Calculations on a neutral O vacancy in Ba5Pt2O9 [P321] (site 6g at 0.18 0.49 0.47, O-rich) with r²SCAN yield an E$_f$ of 2.56 eV.
Calculations on a neutral O vacancy in ferroelectric LiTaO3 [R3c] (O-rich) with r²SCAN yield an E$_f$ of 6.94 eV.
Calculations on a neutral S monovacancy in tetradymite Bi$_2$Te$_2$S (S-rich chemical potentials) with r2SCAN+rVV10 yield an E$_f$ of 2.22 eV.
Calculations on a neutral O vacancy in LiSr3IrO6 [C2/c] (site 8f at 0.13 0.41 0.91, O-rich) with r²SCAN yield an E$_f$ of 3.79 eV.